[r²SCAN+rVV10] bare Ir(111), band of the bend of SiH bonded to Cl and two Ir (the lower in wavenumber of 2 such; one mode per cell) at the reacting site before the step SiH2Cl* → SiH2* + Cl* (earlier: SiH2Cl2 dissociates at its bond to Cl), 1.0 nm² cell (remark: such values missed their lab check in r2SCAN+rVV10; one H had left the Si atom beforehand, which the equation doesn't show): harmonic normal-mode frequency = 602 cm-1, harmonic frequency with H replaced by D = 438 cm-1
[rev-vdW-DF2] α-cristobalite SiO2(101) with 4.9 single silanols per nm², band of the Hf-S stretch of SH bonded to Hf (mixed with the torsion of SH bonded to Hf; one mode per cell) at the reacting site after the step O-HfI3* + H2S → O-HfI2(SH)* + HI (earlier: HfI4 binds at O-H and loses I as HI), 1.6 nm² cell (remark: such values missed their lab check in r2SCAN+rVV10; the product may have lower forms; less sure, as it couples to atoms that were held): harmonic normal-mode frequency = 329 cm-1
[rev-vdW-DF2] otherwise H-covered Si(110), band of the umbrella of GeH3 bonded to Ge (2 modes per cell) at the reacting site after the step Ge2H6(g) → GeH3* + GeH3* (at two bonded surface atoms (bare Ge and bare Ge)), 1.3 nm² cell (remark: the product may have lower forms): intensity-weighted average harmonic wavenumber = 743 cm-1
[PBEsol] a-InGaZnO4 (6.9 OH/nm²), band of the symmetric C-H stretch of CH3 bonded to N (2 modes per cell) at the reacting site before the step O-H* + O-SiMe2(NMe2)* → (O)2SiMe2* + HNMe2 (earlier: SiMe2(NMe2)2 binds at O-H and loses NMe2 as HNMe2), computational cell 1.2 nm² in area (remark: such values missed their lab check in r2SCAN+rVV10; one small patch, and a learned potential made the glass): intensity-weighted average harmonic wavenumber = 2901 cm-1
[r²SCAN+rVV10] clean h-La2O3(0001) surface, gain peak (mostly the antisymmetric deformation of CH3 bonded to Si; the lower in wavenumber of 2 such) in the infrared difference spectrum (after less before, reacting groups only, field normal to the surface, 20 cm-1 line width) of the step SiMe3(NMe2) → SiMe3* + NMe2*, computational cell 1.2 nm² in area (remark: such values missed their lab check in r2SCAN+rVV10; the product may have lower forms): harmonic normal-mode frequency = 1430 cm-1
[rev-vdW-DF2] hydroxylated alpha-Al2O3 (0001) carrying 15.3 × 10¹⁴ bridging OH/cm², band of the antisymmetric Si-C stretch of CH3 bonded to Si (one mode per cell) at the reacting site after the step O-H* + O-SiMe2(NMe2)* → (O)2SiMe2* + HNMe2 (earlier: SiMe2(NMe2)2 binds at O-H and loses NMe2 as HNMe2), computational cell 1.4 nm² in area (remark: such values missed their lab check in r2SCAN+rVV10; the product may have lower forms): harmonic normal-mode frequency = 667 cm-1
[HSE06 at r²SCAN's lattice] wurtzite GaN, complex formed by a substitutional Be impurity at the Ga site and a substitutional Al impurity at the Ga site, charge 0, Cs symmetry, local vibrational mode: the highest of 8 (remark: may lie within the host's longitudinal optical band): mode frequency (harmonic) = 786 cm-1
[rev-vdW-DF2] (0001) surface of β-Si3N4 bearing 6.0 NH2 and 6.0 NH per square nanometer, band of the wag of NH2 bonded to Hf and Si (mixed with the Si-N stretch of NH2 bonded to Hf and Si; the 4th highest in wavenumber of 4 such; one mode per cell) at the reacting site after the step N-H* + HfI4 → N-HfI3* + HI, computational cell 1.5 nm² in area (remark: such values missed their lab check in r2SCAN+rVV10; the product may have lower forms; less sure, as it couples to atoms that were held): harmonic normal-mode frequency = 764 cm-1
[r²SCAN+rVV10] bare Ru(0001), band of the bend of SiH bonded to three Ru (2 modes per cell) at the reacting site after the step SiH3* → SiH2* + H* (earlier: SiH4 dissociates at its bond to H), 1.0 nm² cell (remark: such values missed their lab check in r2SCAN+rVV10; other bonds also changed, which the equation doesn't show; the product may have lower forms): intensity-weighted average harmonic wavenumber = 504 cm-1, harmonic frequency with H replaced by D = 367 cm-1
[r²SCAN+rVV10] aminated monoclinic HfO2(001), with 3.8 bridging NH2 and 3.8 bridging OH per nm², band of the bend of OH bonded to two Hf and Mo (the lower in wavenumber of 2 such; 2 modes per cell) at the reacting site after the step N-H* + MoO2Cl2 → N-MoO2Cl* + HCl, 1.1 nm² cell (remark: such values missed their lab check in r2SCAN+rVV10; the product may have lower forms; less sure, as it couples to atoms that were held): intensity-weighted average harmonic wavenumber = 595 cm-1
[rev-vdW-DF2] Mo(110)-(2×1)-O surface, 0.5 ML O in threefold hollows, band of the up-and-down vibration of H bonded to three Mo (mixed with the in-plane vibration of H bonded to three Mo; one mode per cell) at the reacting site after the step N2H4 → NHNH2* + H* (N2H4 dissociates at a bond to H), computational cell 1.1 nm² in area (remark: such values missed their lab check in r2SCAN+rVV10; the product may have lower forms): harmonic normal-mode frequency = 1442 cm-1
[RPBE at r²SCAN's lattice] cubic Y2O3 [Ia-3], F on O's site next to interstitial H, charge 0, C1 symmetry, local vibrational mode: the highest of 3: harmonic mode frequency ω (80-site supercell, Brillouin zone sampled at one point) = 1217 cm-1
[RPBE] diamond-cubic Ge [Fd-3m, cubic], complex formed by an O interstitial defect and substitutional B, at the measured lattice, charge -1, C1 but nearly Cs symmetry, local vibrational mode: the 2nd highest of 5, shared by the defect's O and B: harmonic mode frequency ω (64-site supercell, Brillouin zone sampled at one point) = 547 cm-1
[HSE06 at r²SCAN's lattice] 3C-SiC [F-43m], P on Si's site next to interstitial H, 3C polytype, charge 0, C3v symmetry, local vibrational mode: the highest of 4 found about its light atoms, 2-fold degenerate (remark: the defect has a further local mode, which wasn't calculated): mode frequency (harmonic) = 1476 cm-1